{"compound": "gallium aluminum arsenide Ga2Al5As7", "space_group": "C2", "system": "+3% biaxial strain in the (100) plane, other dimensions held", "method": "DFT (PBE)", "computed energy band gap [eV]": 0.96}
{"compound": "Si", "space_group": "Pm-3m", "system": "+2% biaxial strain in the (111) plane", "method": "DFT-LDA", "computed energy band gap [eV]": 0.00, "lab value": "unstrained Si (diamond structure, Fd-3m): band gap 1.12 eV"}